First-principles data

| Compound | Case | Method | Remark | Result |
|---|---|---|---|---|
| aqueous HF + HCl etch step that breaks the Si-Ge bond of the SiGe model cluster Si(GeH3)(OH)2-GeH3 | explicit solvation by 3 extra waters, 1 molar etchant in preassociated form, associative channel | LC-ωPBE-D3(BJ)/SMD//B3LYP-D4 | this method missed its lab check | G(TS1) − G(separated reactants) for Si–F bond formation with H transfer at 25 °C 51.5 kJ mol⁻¹; Gibbs energy change from the separated reactants to the first intermediate (adduct) at 25 °C 23.6 kJ mol⁻¹; Gibbs free energy change from the separated reactants to the second intermediate, an adduct, at 25 °C 69.2 kJ mol⁻¹; free energy at 25 °C of the third activated complex (cleavage of the Si-Ge bond) with the separated reactants taken as zero 97.1 kJ mol⁻¹; Gibbs free energy change ΔG from the free reactants to the 3rd intermediate (bond broken, central atom bearing a new group) at 25 °C 80.9 kJ mol⁻¹ |
| wet-etch step in which HF in water breaks the Si-O bond of the SiGe cluster model SiH2(GeH3)-OH | associative pathway, 3 additional explicit waters, etchant concentration 1 mol/L | ωB97M-V/C-PCM//B3LYP-D4 | this method missed its lab check; in ωB97M-V/SMD it lies below a neighboring minimum, so is no barrier from that side | relative Gibbs free energy of TS1 (Si-F bond forming and 2 H transfers, 25 °C, separated reactants set to zero) 61.3 kJ mol⁻¹; ΔG(separated reactants → TS2) at 25 °C with 2 H transfers in TS2 58.4 kJ mol⁻¹ |
| HF2⁻-induced Ge–Ge cleavage of GeH2(GeH3)-GeH3 in water (cluster model for Ge) | reactants plus 6 explicit H2O, etchant conc. 1 M, direct non-adduct route | r²SCAN-D4/SMD//B3LYP-D4 | this method missed its lab check; no saddle was found, so a constrained structure stands in for it | free energy of the first TS referenced to the isolated reactants, Ge-F forming, Ge-Ge breaking, 2 H transferred, T = 25 °C 153.9 kJ mol⁻¹ |
| the aqueous cleavage of the Si-O bond of SiF3-OSiH3 (a cluster model of SiO2) by water | 1 further explicit water, in pure water, associative path | ωB97M-V/C-PCM//B3LYP-D4 | this method missed its lab check; no saddle was found, so a constrained structure stands in for it | ΔG of TS1 for Si-O bond formation at 25 °C with respect to the separate reactants 22.3 kJ mol⁻¹ |